Simulation summary

Task: estimate the r2SCAN molecular dynamics result for the recoil ejection of SiF from the surface of bare p(2×2) buckled-dimer (100) surface of silicon modified by adding 1.7 fluorine atoms per square nanometer (kick along the outward normal to the group SiF as a whole, which has 3 Si-Si bonds to the surface and whose Si lies 1.51 Å below the highest atom, 1.18 nm² cell at 0 K, one trajectory after a recoil of 8.285 eV).
Answer: largest displacement in the slab (as the SiF comes clear) 1.16 Å